Computed values

Calculations on a vacancy on the sulfur sublattice (V_S) in Ba2SeS in R-3m with DFT-HSE06 (remark: further charges may be stable) yield a charge-state transition level (+2/+1) referenced to the VBM of 1.67 eV, a charge-state transition level (+2/+1) under the CBM of 1.23 eV, a charge-state transition level (+1/0) referenced to the VBM of 2.81 eV and a charge-state transition level (+1/0) under the CBM of 0.09 eV.
Calculations on bromine replacing sulfur (Br_S) in P2S7 in P21/c (4e site (0.45, 0.1, 0.62)) with DFT-HSE06 yield a charge-state transition level (+1/0) referenced to the VBM of 1.71 eV, a charge-state transition level (+1/0) under the CBM of 1.25 eV, a charge-state transition level (0/-1) referenced to the VBM of 1.83 eV and a charge-state transition level (0/-1) under the CBM of 1.13 eV.
With r2SCAN with HSE06 band edges, we obtain for O vacancy in RbSn2(PO4)3 in R-3 (site 18f at 0.03 0.83 0.1) a charge-state transition level (+2/0) referenced to the VBM of 2.91 eV, a charge-state transition level (+2/0) under the CBM of 2.79 eV, a charge-state transition level (0/-1) referenced to the VBM of 5.12 eV, a charge-state transition level (0/-1) under the CBM of 0.59 eV, a charge-state transition level (-1/-2) referenced to the VBM of 5.19 eV and a charge-state transition level (-1/-2) under the CBM of 0.51 eV.
Calculations on a vacancy on the nitrogen sublattice (V_N) in Si2N2O (disilicon dinitride oxide) in Cmc21 with PBE0 (remark: v_N can rearrange into a lower defect) yield a charge-state transition level (-1/-2) referenced to the VBM of 6.56 eV.
Calculations on arsenic replacing sulfur (As_S) in KNbS2 in P63/mmc with r2SCAN with HSE06 band edges yield a charge-state transition level (0/-1) referenced to the VBM of 0.06 eV and a charge-state transition level (0/-1) under the CBM of 1.23 eV.
Calculations on a silicon self-interstitial (Si_i) in Al2SiTe in I-42d with DFT-HSE06 yield a charge-state transition level (+2/+1) referenced to the VBM of 0.70 eV, a charge-state transition level (+2/+1) under the CBM of 0.88 eV, a charge-state transition level (+1/0) referenced to the VBM of 0.99 eV and a charge-state transition level (+1/0) under the CBM of 0.59 eV.
With DFT-HSE06, we obtain for interstitial O in cubic Ag2O in Pn-3m a charge-state transition level (+1/0) referenced to the VBM of 0.03 eV, a charge-state transition level (+1/0) under the CBM of 1.12 eV, a charge-state transition level (0/-1) referenced to the VBM of 1.04 eV and a charge-state transition level (0/-1) under the CBM of 0.11 eV.
Calculations on interstitial H in SrZn2As2 in P-3m1 with DD-RSH-CAM yield a charge-state transition level (+1/-1) referenced to the VBM of 0.56 eV and a charge-state transition level (+1/-1) under the CBM of 0.76 eV.